Calculated properties

Calculations on the (0001) surface plane of rhombohedral Ag3Ga2 (space group R-3) (10.7 Å film) with DFT-HSE06 (remark: doubtful: it includes the strain energy of another functional's geometry) yield a surface energy γ of 0.58 J/m2.

With BEEF-vdW, we obtain for the (101) surface plane of tetragonal ordered NbW0.2Mo0.8 (space group P4/mmm) (12.5 Å film) (remark: doubtful: it includes the strain energy of another functional's geometry) a surface energy γ of 3.17 J/m2.

Calculations on the (010) surface of LiSbS (space group P21/m) (6.5 Å film) with PET-MAD-S 1.6 (machine-learned potential) (remark: doubtful: the cells may differ in a second way, such as a distortion that only some of them made, so their differences needn't come from the stated change) yield a surface energy γ of 0.50 J/m2.

Calculations on the (010) surface plane of monoclinic CuP4 (space group P21/c) (7.3 Å film) with HISS (remark: doubtful: it includes the strain energy of another functional's geometry) yield a surface energy γ of 0.67 J/m2.